{"formula": "KTlS", "sg": "P2₁/m", "xc": "r2SCAN+SOC", "hole-band spin splitting [meV]": 0.00, "valence-band linear Rashba/Dresselhaus spin-splitting coefficient [eV Å]": 0.00, "conduction-band spin splitting [meV]": 0.00, "spin-splitting parameter α of the conduction band [eV Å]": 0.00}
{"formula": "Ca₄ZrN₄", "sg": "P1̄", "xc": "r2SCAN+SOC", "hole-band spin splitting [meV]": 0.00, "valence-band linear Rashba/Dresselhaus spin-splitting coefficient [eV Å]": 0.00, "conduction-band spin splitting [meV]": 0.00, "spin-splitting parameter α of the conduction band [eV Å]": 0.00}
{"formula": "BaTaSbS₆", "sg": "P312", "xc": "r2SCAN+SOC", "hole-band spin splitting [meV]": 46, "valence-band linear Rashba/Dresselhaus spin-splitting coefficient [eV Å]": 0.31, "conduction-band spin splitting [meV]": 0.00, "spin-splitting parameter α of the conduction band [eV Å]": 0.06}
{"formula": "K₂Zr(NH₂)₆", "sg": "R3̄c", "xc": "r2SCAN+SOC", "hole-band spin splitting [meV]": 0.00, "valence-band linear Rashba/Dresselhaus spin-splitting coefficient [eV Å]": 0.00, "conduction-band spin splitting [meV]": 0.00, "spin-splitting parameter α of the conduction band [eV Å]": 0.00}
{"formula": "LaHgO₂Cl", "sg": "P2₁/m", "xc": "r2SCAN+SOC", "hole-band spin splitting [meV]": 0.00, "valence-band linear Rashba/Dresselhaus spin-splitting coefficient [eV Å]": 0.00, "conduction-band spin splitting [meV]": 0.00, "spin-splitting parameter α of the conduction band [eV Å]": 0.00}
{"formula": "BaCdSbI", "sg": "R3̄m", "xc": "r2SCAN+SOC", "hole-band spin splitting [meV]": 0.00, "valence-band linear Rashba/Dresselhaus spin-splitting coefficient [eV Å]": 0.00, "conduction-band spin splitting [meV]": 0.00, "spin-splitting parameter α of the conduction band [eV Å]": 0.00}
{"formula": "Sn(SH)I", "sg": "C2/m", "xc": "r2SCAN+SOC", "hole-band spin splitting [meV]": 0.00, "valence-band linear Rashba/Dresselhaus spin-splitting coefficient [eV Å]": 0.00, "conduction-band spin splitting [meV]": 0.00, "spin-splitting parameter α of the conduction band [eV Å]": 0.00}
{"formula": "TlPaCl₆", "sg": "R3̄", "xc": "r2SCAN+SOC", "hole-band spin splitting [meV]": 0.00, "valence-band linear Rashba/Dresselhaus spin-splitting coefficient [eV Å]": 0.00, "conduction-band spin splitting [meV]": 0.00, "spin-splitting parameter α of the conduction band [eV Å]": 0.00}
{"formula": "Cs2CeS2Br2", "sg": "I4/mmm", "xc": "r2SCAN+SOC", "hole-band spin splitting [meV]": 0.00, "valence-band linear Rashba/Dresselhaus spin-splitting coefficient [eV Å]": 0.00, "conduction-band spin splitting [meV]": 0.00, "spin-splitting parameter α of the conduction band [eV Å]": 0.00}
{"formula": "HgNF", "sg": "P2₁/c", "xc": "r2SCAN+SOC", "hole-band spin splitting [meV]": 0.00, "valence-band linear Rashba/Dresselhaus spin-splitting coefficient [eV Å]": 0.00, "conduction-band spin splitting [meV]": 0.00, "spin-splitting parameter α of the conduction band [eV Å]": 0.00}
{"formula": "LaI₂Br", "sg": "Cmcm", "xc": "r2SCAN+SOC", "hole-band spin splitting [meV]": 0.00, "valence-band linear Rashba/Dresselhaus spin-splitting coefficient [eV Å]": 0.00, "conduction-band spin splitting [meV]": 0.00, "spin-splitting parameter α of the conduction band [eV Å]": 0.00}
{"formula": "GeBr₂", "sg": "P2₁/c", "xc": "r2SCAN+SOC", "hole-band spin splitting [meV]": 0.00, "valence-band linear Rashba/Dresselhaus spin-splitting coefficient [eV Å]": 0.00, "conduction-band spin splitting [meV]": 0.00, "spin-splitting parameter α of the conduction band [eV Å]": 0.00}